PBEsol on r2SCAN geometries run on RuAl in Pm-3m, Sc on Al's site at the antiphase boundary on (110), with a shift of 1/2[1-11], after sliding sideways from the ideal structure (remark: not checked against measurements) finished: segregation energy (on the site nearest the fault plane, negative if bound) = -0.322 eV
DFT (r2SCAN) run on indium zinc oxide (amorphous, 2 In per 1 Zn), O atom (bonded to 2 In and 2 Zn; 3.86 Å from the defect) at an O vacancy holding one H (charge -1; as H on metal; the missing O was bonded to 3 In and 1 Zn; nearest metals Zn at 1.8 Å, In at 1.8 Å, In at 2.2 Å, Zn at 2.9 Å and In at 3.2 Å) (remark: not checked against measurements; a learned potential made the glass; it may ionize in a larger cell; metals trap two of the electrons, and in HSE06 such forms are almost never as stable as charge +1; without the cell's charged background, about 0.2 eV higher per unit of positive charge; with the core hole its sign may differ) finished: initial-state O 1s binding-energy shift (relative to its element's mean in the defect-free film) = 0.01 eV, initial-state O 1s binding-energy shift (relative to the same atom without the defect) = 0.06 eV
HISS run on N on O's site in amorphous InGaZnO4 (cooled at 270 K/ps), at an O site originally bonded to Ga at 1.83 Å, Zn at 2.02 Å, In at 2.14 Å, In at 2.21 Å (remark: a learned potential made the glass; not checked against measurements, and a related check on crystals missed; a single hole may be bound too weakly; one site in one model) finished: transition level below conduction band (+1/0) = 1.74 eV, transition level below conduction band (0/-1) = 1.63 eV, transition level above valence band (+1/0) = 1.83 eV, transition level above valence band (0/-1) = 1.93 eV
PBEsol on r2SCAN+rVV10 geometries run on unsupported (110) nanosheet comprising 8 cationic layers of orthorhombic Pca21-Hf0.5Zr0.5O2, polarized along c, alternating planes of hafnium and zirconium, 1 oxygen per 37 Å² of each face exchanged one-to-one for NH (remark: not checked against measurements) finished: surface energy (mean of both faces, relative to the crystal and free NH3 and H2O at 0 K) = 2.06 J/m2, energy relative to the bulk monoclinic (P21/c) phase and free NH3 and H2O at 0 K = 646.8 meV per cation, energy of the crystal that it was cut from relative to the bulk monoclinic (P21/c) phase = 55.8 meV per cation, energy change from the bare film (per O replaced by NH, taking up NH3 and giving off H2O, negative if favorable) = 1.072 eV
transition-state theory on rev-vdW-DF2//r2SCAN+rVV10 run on bare TiN(100) slab, reaction [C4H9O3P]H* + RuCp2 → [C4H9O3P]Ru(C5H5)* + CpH (RuCp2 = bis(cyclopentadienyl)ruthenium) at a full inhibitor layer of butylphosphonic acid (bound by BuPO3H2 → PC4H10O3* + ½ H2; 5.6 per nm²), less one molecule per cell,, 1.78 nm² slab cell, gas phase at 10 Pa (remark: not checked against measurements; with estimated vibrations) finished: Arrhenius activation energy of the reaction from the adsorbed state (250 °C) = 2.77 eV, log10 of the rate constant of the reaction from the adsorbed state in s⁻¹ (250 °C) = -13.9, log10 of the reaction probability per collision (250 °C) = -27.3
binary-encounter-Bethe (BEB) theory on Hartree-Fock orbitals with an ωB97M-V threshold run on gaseous RuF5, name: ruthenium pentafluoride (remark: not checked against measurements; its ionization threshold is unsure; Hartree-Fock's electronic state may differ from DFT's) finished: total electron-impact ionization cross section at 200 eV = 7.72 Å², total electron-impact ionization cross section at 500 eV = 5.29 Å², total electron-impact ionization cross section at 1000 eV = 3.42 Å²
r2SCAN with HSE06 band edges run on GaAl7N8 in Cm, interstitial Ru, an ordered alloy (remark: a lower state may be missing; an unsure finite-size correction; a charge may not be stable) finished: zero phonon line (hole capture at charge +1) = 3.42 eV, relaxation energy (hole capture at charge +1) = 1.18 eV, mean phonon energy (hole capture at charge +1) = 74 meV, lower bound on the Huang Rhys factor (hole capture at charge +1) = 15.9, classical barrier to nonradiative capture (hole capture at charge +1) = 1.07 eV, emission width at 300 K (hole capture at charge +1) = 0.74 eV
ωB97M-V/SMD//B3LYP-D4 run on cleavage of the Si–C bond in Si(OH)F2-CH3, a molecular model of low-k organosilicate glass, by the OH⁻ ion in water, 3 extra explicit H2O, [etchant] = 1 M, associative pathway (remark: this method missed its lab check) finished: Gibbs energy barrier at 25 °C (largest rise from the reactants or any minimum reached first) = 151.3 kJ/mol, log10 of the Eyring rate per bond in s⁻¹ (25 °C, 1 mol/L of etchant) = -13.7, log10 of the second-order Eyring rate constant per bond in L mol⁻¹ s⁻¹ (25 °C, dilute limit) = -8.6
rev-vdW-DF2 run on CCHNC adsorbed on CoSi(100) exposing both Co and Si atoms (remark: this method missed its lab check) finished: formation energy (against CH4(g), NH3(g) and H2(g)) = 5.13 eV
DD-RSH-CAM run on β-Ga2O3 in C2/m, Ce_{Ga}, 4i lattice site, nearest-neighbour shell of 6 O atoms, mean separation 2.00 Å (remark: a further charge may be stable; not checked against measurements) finished: highest stable charge = 1 e, lowest stable charge = 0.00 e
r2SCAN on r2SCAN+rVV10 geometries run on OH-terminated α-cristobalite SiO2(101) bearing 4.9 single Si–OH groups per square nanometer, surface O atom (bonded to Si, and to W of the adsorbate; 0.4 Å below the adsorbate-free surface's top heavy atom) beside the adsorbed product of the step O-W(NtBu)2(NMe2)* + H2O → O-W(NtBu)2(OH)* + HNMe2 (earlier: W(NtBu)2(NMe2)2 binds at O-H and loses NMe2 as HNMe2), adsorption density 0.61 nm⁻² (remark: the product may have lower forms) finished: Bader charge of O (ground state) = -1.42 e, Bader charge of O (with the core hole, counting its charge) = -0.83 e
RPBE//rev-vdW-DF2 run on CH2OH on ethylbenzene-modified Ru(0001) (1.3 ethylbenzene molecules nm⁻²), 1.59 nm² cell, PhEt: ethylbenzene (remark: the same calculation in rev-vdW-DF2 missed its lab check on clean surfaces) finished: formation energy (against CH4(g), H2O(g) and H2(g)) = 1.89 eV
r2SCAN with HSE06 band edges run on monoclinic ZrO2 in P21/c, Nb on Zr's site, in the growth that favours it most, with chemical potentials relative to the elements of -0.77 eV for Nb and -3.63 eV for Zr (remark: not checked against measurements) finished: formation energy with Fermi level at valence band top (charge +1) = -3.49 eV, formation energy with Fermi level at valence band top (charge 0) = 0.43 eV, formation energy with Fermi level at valence band top (charge -1) = 4.84 eV, formation energy with Fermi level in mid gap = -0.89 eV
HSE06-D3(BJ)//r2SCAN+rVV10 run on otherwise clean Si(001)-2×1 with rebonded SB steps, reaction Br* + H* → HBr(g) (recombinative desorption) at two neighbouring rebonded atoms at a step's foot (Ge-Br and Ge-H), 4.73 nm² cell (remark: r2SCAN+rVV10 missed its lab check on barriers; a structure isn't fully relaxed; no saddle was found; the steps were kept buckled, though a level form with spins is lower in some methods) finished: activation barrier = 2.31 eV
CCSD(T)//ωB97X-D3(BJ) run on gas-phase silylation reaction GeCl4 + SiHCl3 → GeCl3SiCl3 + HCl (remark: not checked against measurements) finished: reaction enthalpy at 298 K = 46.4 kJ/mol
r2SCAN+rVV10 run on wz-AlN containing Mg and Hf at overall cation-site fractions of 25% and 25%, with both dopants limited to every other (0001) cation layer, Al24Mg12Hf12N48 periodic cell, no epitaxial constraint, relaxed lattice finished: mean Born effective charge of N (perpendicular to c) = -2.68 e, mean Born effective charge of N (along c) = -2.85 e
r2SCAN+rVV10 run on pseudomorphic Os on Ni(110) finished: biaxial misfit strain (positive if stretched) (against fcc (110) at the same volume per atom) = -9.2 %
ωB97M-V//ωB97X-D3(BJ) run on gaseous SiEt2Cl2, name: dichlorodiethylsilane (remark: the ion is at best metastable) finished: Si 3p share of the extra electron's orbital in the relaxed anion = 41 %, Cl 3p share of the extra electron's orbital in the relaxed anion = 26 %, Si 3s share of the extra electron's orbital in the relaxed anion = 20 %, share of the extra electron's orbital in the relaxed anion that lies outside the free atoms' occupied shells = 4 %, root-mean-square radius of the extra electron's orbital in the relaxed anion = 2.1 Å
rev-vdW-DF2 run on Si-terminated MnP-type RhSi(011) with Ni substituted for one Rh atom 0.8 Å below the surface, lattice parameters b < a < c (remark: this method missed its lab check on pure metals) finished: substitution energy (Ni taken from ferromagnetic solid Ni, Rh returned to solid Rh) = 0.49 eV, segregation energy (from the like site 3.3 Å deep, negative if this site is favored) = -0.10 eV
r2SCAN-D4//PBE0-D3(BJ) run on gas-phase reaction TeH(NHtBu) → Te + tBuNH2 (remark: not checked against measurements; spin-orbit coupling is treated only roughly) finished: reaction enthalpy at 298 K = 52.3 kJ/mol
HSE06 on r2SCAN+rVV10 geometries run on m-phase Hf0.5Zr0.5O2 (P21/c) with a cerium content of 9.38% of all cations, fully relaxed Zr15Hf14Ce3O64 supercell, one special quasi-random structure (remark: not checked against measurements) finished: energy relative to the polar Pca21 phase = -46.7 meV per formula unit
r2SCAN+rVV10 run on hydrogenated amorphous silicon carbonitride (SiCN:H) with 39% H (modelled as Si36N22C28H54), reaction Si-CH3 + HF → Si-F + CH4 of one molecule with one Si-CH3 bond, at one 1.87 Å bond picked for a low transition state, with the attacked Si bonded to 2 N and 2 C, and the leaving C to 3 H and 1 Si at angles of 110°, 111° and 113° to the bond (remark: not checked against measurements; the glass is a bond-switching model) finished: energy of the molecule beside the bond before it reacts (relative to the free gas and the empty glass) = -0.77 eV
DFT-LDA run on tetragonal (P42/nmc) Hf0.5Zr0.5O2 with Y on 6.25% of the cation sites and compensating vacancies on 1.56% of the O sites, clamped to the polar phase's (111) plane at -3% biaxial strain, in its own lowest orientation, one quasi-random Hf15Zr15Y2O63 cell (remark: not checked against measurements; the tetragonal cell is distorted, and is tetragonal only on average) finished: mean optical permittivity = 5.26
r2SCAN-D4//ωB97X-D3(BJ) run on dissociative electron ionisation of an isolated AlF(NH2) molecule into Al(NH2)⁺, atomic fluorine and 2 outgoing electrons (remark: not checked against measurements) finished: thermochemical threshold energy at 0 K = 13.38 eV